Computed values

diamond-cubic Ge, Bi<sub>Ge</sub>–V<sub>Ge</sub> pair, at the measured lattice, charge 0, spin 1/2, about Cs symmetry, nucleus: Ge with 4 Ge at 2.44 to 2.46 Å, 4.18 Å from the atom with the most spin, mean of 2 alike by PBEsol on HSE06 geometries (remark: probably depends on the cell's size; sensitive to the k-mesh; rough, as it's sensitive to the k-mesh; the isotropic part lacks core polarization) => isotropic ⁷³Ge hyperfine constant -3.21 MHz, b(⁷³Ge) (hyperfine tensor with A∥ = a + 2b) -0.92 MHz